Q: What does r2SCAN+rVV10//rev-vdW-DF2 give for the elementary step cyclo[CCCH₂CH₂CCHCH₂CH]* + O* -> cyclo[CCCH₂CH₂CCCH₂CH]* + OH* on the Ir(100) surface (remark: not checked against measurements)?
A: The ΔEr (each adsorbed species calculated separately) is -0.69 eV.

Task: estimate the RPBE//rev-vdW-DF2 result for the reaction Ti(cyclo[CCHCHCHCH])(N(CH3)2)3* → Ti(N(CH3)2)3* + cyclo[CCHCHCHCH]* on Si/Ti-terminated C54-TiSi2(131) (axes a < b < c) (remark: this method puts whole depositions too far uphill; an adsorbate's ring lies on the surface, and has nearly left its metal).
Answer: ΔEr (each adsorbed species calculated separately) -2.11 eV

Task: estimate the r2SCAN+rVV10//rev-vdW-DF2 result for loss of one H atom from adsorbed CH₃CH(CH₃)NCH₂ to the surface, forming CH₃CH(CH₃)NCH* and H*, on Al-terminated NiAl(100) (remark: not checked against measurements).
Answer: ΔEr (each adsorbed species calculated separately) -0.31 eV

Q: What does r2SCAN+rVV10//rev-vdW-DF2 give for *CH₂CCH₂ → *CH₂CCH + *H over Pt(111) (remark: not checked against measurements)?
A: The ΔEr (each adsorbed species calculated separately) is -0.07 eV.

Q: What does r2SCAN+rVV10//rev-vdW-DF2 give for the fragmentation of Rh(100)-bound BHOC(CF₃)(CHC(CF₃)(O)) into BH and hexafluoroacetylacetonate (hfac) adsorbates (hfac: hexafluoroacetylacetonate) (remark: not checked against measurements)?
A: The ΔEr (each adsorbed species calculated separately) is -0.37 eV.

Task: estimate the rev-vdW-DF2 result for the reaction Al(CH3CH(CH2)CH3)2(Me-amd)* → Al(CH3CH(CH2)CH3)2* + Me-amd* on Al/Cu-terminated θ-CuAl2(101) (Me-amd: N,N'-dimethylacetamidinate) (remark: this method puts whole depositions too far uphill).
Answer: ΔEr (each adsorbed species calculated separately) 0.04 eV

Q: What does r2SCAN+rVV10//rev-vdW-DF2 give for the reaction MoCl2* → MoCl* + Cl* on Si-terminated Mo5Si3(110) (remark: this method puts whole depositions too far uphill)?
A: The ΔEr (each adsorbed species calculated separately) is 0.31 eV.

Q: What does RPBE//r2SCAN+rVV10 give for the etch step (*Ge)SiCl3 → *GeCl + SiCl2(g) (SiCl2 leaving) on Ge(111), with one H on each top Ge atom (1.25 nm² cell) (remark: r2SCAN+rVV10 missed its lab check on desorption)?
A: The reaction energy ΔE with the products at infinite separation is 1.34 eV.

Task: estimate the optB88-vdW//rev-vdW-DF2 result for the reaction Hf(NH2)CpCl3* → HfCp(NH)Cl3* + H* on Hf/N-terminated HfN(100) (remark: this method puts whole depositions too far uphill).
Answer: ΔEr (each adsorbed species calculated separately) -0.82 eV

Q: What does RPBE//rev-vdW-DF2 give for the reaction Ni(Me-amd)* + H* → Ni* + HMe-amd* on Al-terminated Ni2Al3(10-11) (HMe-amd: N,N'-dimethylacetamidine, Me-amd: N,N'-dimethylacetamidinate) (remark: this method puts whole depositions too far uphill)?
A: The ΔEr (each adsorbed species calculated separately) is 0.43 eV.

Task: estimate the HSE06-D3(BJ)//r2SCAN+rVV10 result for the etch step (*Ge)2(*SiF)GeF → the surface without it + GeF2(g) (GeF2 leaving, with its neighbour's F; once the site has reacted with 1 F2) on bare Si0.5Ge0.5(100), with buckled dimers (p(2×2)) (1.22 nm² cell) (remark: r2SCAN+rVV10 missed its lab check on desorption; for the first to leave a perfect terrace; one random arrangement of the alloy; other bonds change too).
Answer: reaction energy ΔE with the products at infinite separation 4.88 eV and E_des of the gaseous product 1.09 eV

Task: estimate the RPBE//rev-vdW-DF2 result for the ethylcyclopentadienyl elimination step Al(N(CH₃)₂)(EtCp)* ⟶ Al(N(CH₃)₂)* + EtCp* on a RuAl(110) slab with mixed Al/Ru termination (remark: this method puts whole depositions too far uphill; an adsorbate's ring lies on the surface, and has nearly left its metal).
Answer: ΔEr (each adsorbed species calculated separately) -0.81 eV

Task: estimate the RPBE//r2SCAN+rVV10 result for the etch step *PdBr + *Br → PdBr2(g) (the Pd is an adatom, and takes Br from the terrace) on Pd(111) with 1.0 Br per nm² on its terrace (1.05 nm² cell) (remark: not checked against measurements; another form of the site takes a further ligand with no barrier; its electronic state is in doubt; the open-shell product is less sure).
Answer: ΔE_rxn (to separated products) 2.29 eV

Q: What does RPBE//r2SCAN+rVV10 give for the reaction O-H* + O-Al(OMe)2* → (O)2Al(OMe)* + MeOH (later ligand exchange; following O-H* + Al(OMe)3 → O-Al(OMe)2* + MeOH; the grafted Al is bonded to one O and one OH of the surface) on amorphous SiO2 with 4.1 OH per nm² (1.45 nm² cell) (remark: not checked against measurements; one patch of a glass that a learned potential made)?
A: The reaction energy ΔE with the products at infinite separation is 1.20 eV, the reaction energy to the separated products, at the best site found is 1.11 eV, the surface reaction energy before desorption of the gaseous product is -0.15 eV and the energy of desorption of the volatile reaction product is 1.35 eV.

Q: What does RPBE//r2SCAN+rVV10 give for the etch step XeF2(g) → 2 F (each on 1 Ti) + Xe (near the surface, with no covalent bond to it) (XeF2 breaking its Xe-F bond) on clean TiN(100) (in-plane supercell area: 1.16 nm2) (remark: not checked against measurements)?
A: The energy of the product relative to the separated reactants is -6.78 eV.

Q: What does r2SCAN+rVV10 give for the reaction CH4(g) → CH3* + H* (dissociative adsorption; CH3 goes to the In rest atom and H to the In adatom) at an adatom and the nearest rest atom (bare In and bare In) on InN (0001) surface, 2×2, In adatoms, otherwise adsorbate-free (1.30 nm² simulation cell) (remark: not checked against measurements; its electronic state is in doubt; the path was followed in a higher electronic state)?
A: The E(product) − E(separated reactants) is -0.35 eV.

Q: What does rev-vdW-DF2//r2SCAN+rVV10 give for the reaction GaCl(g) + H* → GaHCl* (insertion in a surface bond) at a surface Al atom on H-covered (0001) surface of AlN (three out of four top-layer atoms carry H, 1.00 nm² simulation cell) (remark: not checked against measurements; other bonds change too)?
A: The E(product) − E(separated reactants) is -2.00 eV.

Q: What does optB88-vdW//rev-vdW-DF2 give for the reaction Mo(C6H6)2* → Mo(cyclo[CCHCHCHCHCH])(C6H6)* + H* on Mo/Si-terminated tetragonal MoSi2(110) (remark: this method puts whole depositions too far uphill)?
A: The ΔEr (each adsorbed species calculated separately) is -1.84 eV.

Task: estimate the HSE06-D3(BJ)//r2SCAN+rVV10 result for the reaction N-SiHCl2* + H → N-SiCl2* + H2 (hydrogen abstraction by a radical; following N-H* + SiHCl3 → N-SiHCl2* + HCl; the grafted Si is bonded to one NH of the surface) on (0001) face of β-Si₃N₄ bearing 6.0 NH₂ and 6.0 NH per 100 Å² (computational cell spanning 1.50 nm^2) (remark: not checked against measurements).
Answer: final-state energy with the by-product desorbed, referenced to the isolated reactants -0.59 eV, ΔE_rxn from separated reactants to products still adsorbed on the surface -0.66 eV and energy of desorption of the volatile reaction product 0.07 eV

Q: What does r2SCAN+rVV10//rev-vdW-DF2 give for Al(C₂H₅)I* dissociating to AlI* + C₂H₅* on Al/Cu-terminated η2 CuAl(001) in the b < c < a axis convention (remark: this method puts whole depositions too far uphill)?
A: The ΔEr (each adsorbed species calculated separately) is -0.03 eV.

Q: What does optB88-vdW//rev-vdW-DF2 give for SiH₃SiHSiH₃* dissociation into SiH₃SiH* + SiH₃* on the silicon-terminated (210) surface of HfSi (b < c < a setting) (remark: not checked against measurements; an adsorbate has partly split)?
A: The ΔEr (each adsorbed species calculated separately) is -0.07 eV.

Task: estimate the RPBE//rev-vdW-DF2 result for the reaction Mo(cyclo[CCHCHCHCH])(Cp)* → Mo(Cp)* + cyclo[CCHCHCHCH]* on Mo(111) (remark: this method puts whole depositions too far uphill; an adsorbate's ring lies on the surface, and has nearly left its metal).
Answer: ΔEr (each adsorbed species calculated separately) -0.76 eV

Q: What does rev-vdW-DF2 on r2SCAN+rVV10 geometries give for the reaction Si-N + HCl → Si-Cl + H-N of one molecule with one Si-N bond in Hf₂Si₂O₅N₂ (amorphous) (for a single 1.7 Å bond selected for its low transition-state energy, attacked Si coordinated by 3 O and 1 N, leaving N by 2 Si and 2 Hf at 88°, 121° and 142° to that bond) (remark: the same calculation in r2SCAN+rVV10 missed its lab check on reaction energies; a learned potential made the glass; the search is unsure in glasses with a metal; the attacked bond doesn't fully break)?
A: The net reaction energy E_rxn (reference: molecule in vacuum and empty glass matrix, negative values favorable) is 0.58 eV.

Q: What does r2SCAN+rVV10//rev-vdW-DF2 give for SiH₄(a) → SiH₃(a) + H(a) on Si-terminated t-WSi₂(112) predosed to a coverage of 18.5 W atoms/nm² (periodic surface cell of 1.24 square nanometres) (remark: not checked against measurements; an adsorbed state may be short-lived; it may split as it lands; the layer is metastable)?
A: The ΔEr (each adsorbed species calculated separately) is -1.26 eV.

Q: What does r2SCAN+rVV10 give for the reaction OH* + HCOOH → O2CH* + H2O (surface group's replacement) on hydroxylated hexagonal-phase La₂O₃ (0001) (OH coverage = 10.0 nm⁻²) (1.20 nm² simulation cell) (remark: not checked against measurements; the product isn't quite the equation's)?
A: The energy change on going from the separated reactants to the separated products is -0.93 eV, the reaction energy to the adsorbed product state, referenced to the separated reactants, before desorption is -1.33 eV and the desorption energy of the volatile product is 0.41 eV.

Task: estimate the rev-vdW-DF2 result for Br elimination from adsorbed ZrBr₂ to adsorbed ZrBr on Si-terminated ZrSi₂(021) (lattice axes c < a < b) (remark: this method puts whole depositions too far uphill).
Answer: ΔEr (each adsorbed species calculated separately) 0.05 eV

Q: What does HSE06-D3(BJ)//r2SCAN+rVV10 with a ωB97M-V cluster correction give for the reaction CH3* → CH2* + H* (decomposition of an adsorbed fragment; the group's H moves to a surface C atom that is bonded to its site) at two bonded surface atoms (C-CH3 and bare C) on otherwise H-terminated diamond(110) (computational cell spanning 1.07 nm^2) (remark: not checked against measurements)?
A: The energy of reaction is -0.07 eV.

Task: estimate the RPBE//r2SCAN+rVV10 result for the reaction H(g) + NH2* → NH* + H2(g) (abstraction by a radical) at a surface Si atom on otherwise H-covered 3C-SiC(001)-2×1 (with an H-terminated Si neighbour, 1.52 nm² supercell) (remark: not checked against measurements).
Answer: energy change on going from the separated reactants to the separated products -0.35 eV, reaction energy to the adsorbed product state, referenced to the separated reactants, before desorption -0.34 eV and desorption energy of the volatile product -0.01 eV

Q: What does rev-vdW-DF2//r2SCAN+rVV10 give for the ligand transfer F* + B(CH3)3 → CH3* + BF(CH3)2, which hands CH3 to a top Al atom (originally bonded to 3 O and 3 F) on F-terminated α-Al₂O₃(0001) (15.3 F/nm²) (in-plane supercell area: 1.37 nm2) (remark: not checked against measurements; a surface atom is also pulled from its site; the product has a lower form)?
A: The energy change of reaction, separated reactants to products after desorption is 2.29 eV and the energy to desorb the gaseous product is 0.53 eV.

Q: What does rev-vdW-DF2 on r2SCAN+rVV10 geometries give for the reaction Se-Se + H2 → Se-H + H-Se of one molecule with one Se-Se bond in GeSe₂ (amorphous) (minimum from a search over such bonds) (remark: the same calculation in r2SCAN+rVV10 missed its lab check on reaction energies; a learned potential made the glass)?
A: The net reaction energy E_rxn (reference: molecule in vacuum and empty glass matrix, negative values favorable) is -0.10 eV.

Task: estimate the rev-vdW-DF2 result for the conversion of adsorbed Si₂H₆ and adsorbed fluorine into adsorbed SiH₃SiH₂ and adsorbed HF on Si/Ti-terminated Ti₅Si₃(0001) (remark: not checked against measurements; the program warned about an electronic state).
Answer: ΔEr (each adsorbed species calculated separately) 1.97 eV

Q: What does RPBE//rev-vdW-DF2 give for the reaction CH3CH2OH* → CH3CHOH* + H* on Ru(0001) precovered with 1.9 (MeCp) per nm² (1.59 nm² cell) (remark: not checked against measurements)?
A: The ΔEr (each adsorbed species calculated separately) is 0.15 eV.